Ti3VS3Se5 (P3m1, No. 156), +3% uniaxial deformation along [1-100], cell otherwise fixed
functional: HSE06+D3(BJ)
calculated band gap: 0.0 eV

PtHgF6 (R-3, No. 148)
functional: GGA-PBEsol
min. optical phonon freq. at Γ (imag. as negative): 99.45 cm⁻¹
mean clamped-ion dielectric constant: 3.827
n∞ (orientational average): 1.956